First-principles data

Ca on Hf's site next to Nb on Hf's site in monoclinic HfO2 in P21/c was studied in r2SCAN (remark: the host may rearrange around Ca_Hf–Nb_Hf(+1); the host may rearrange around Ca_Hf(0)), where its association energy ((Ca_{Hf}-Nb_{Hf})⁺ formed from Ca_{Hf}⁰ + Nb_{Hf}⁺, positive if bound) equals 0.13 eV.
The Hᵢ–Sr_{Hf} complex in monoclinic ordered Hf₀.₅Zr₀.₅O₂ in Pc, no. 7 (an ordered alloy) was studied in PBE0 (remark: the host may rearrange around Sr_Hf–H_i(+2); the host may rearrange around Sr_Hf(+1)), where its association energy ((Sr_{Hf}-Hᵢ)²⁺ formed from Sr_{Hf}⁺ + Hᵢ⁺, positive if bound) equals 0.21 eV.